Computed values

Ba4Nb2TeO12 (R3m), Nb-on-Te antisite (Nb_{Te}), in the growth that favours it most by r²SCAN with HSE06 band edges => formation energy in the -1 charge state with the Fermi level at the valence band maximum 2.27 eV
Ni6RhPt5 (Immm) by r²SCAN + spin-orbit coupling => m_orb(Rh) for M ∥ b 0.049 μB, Rh orbital moment for magnetization along the a axis 0.071 μB
ScMn3Ge2 (P6_3/mmc) by r²SCAN + spin-orbit coupling => magnetocrystalline anisotropy constant 0.50 MJ/m³, magnetocrystalline anisotropy (MCA) 0.10 meV per magnetic atom, μ₀H_K 3.8 T, magnetic hardness parameter 2.39, theoretical (BH)_max 22 kJ/m³
YAuAl4 (Cmcm), 197Au Mössbauer spectrum by DFT-r2SCAN => gold quadrupole splitting Δ 0.77 mm/s, EFG Vzz (Au) 7.18 ×10²¹ V/m², Au quadrupolar asymmetry parameter ηQ 0.17
Cu5Sn2S7 (C2), neutral Sn vacancy (V_{Sn}), Sn-rich by DFT-r2SCAN (remark: ends as Cu on Sn's site beside a vacancy of Cu) => change in total magnetic moment 0.0 μB
monoclinic Ni3Sn4(001)/tetragonal PbClF(001) interface by r²SCAN+rVV10 with HSE06 band edges (remark: this method failed a lab check: a barrier's change between two metals on one substrate) => φBn 1.31 eV
Rb2HgSeBr6 (I4/mmm) by r²SCAN+rVV10 shifted to the HSE06 gap => α_dir(589 nm) 16 per μm
Ba2ZnMoO6 (Fm-3m), La on Ba's site, in the growth that favours it most by r²SCAN with HSE06 band edges (remark: further charges may be stable) => formation energy in the +1 charge state with the Fermi level at the valence band maximum -2.66 eV, formation energy in the 0 charge state with the Fermi level at the valence band maximum 0.40 eV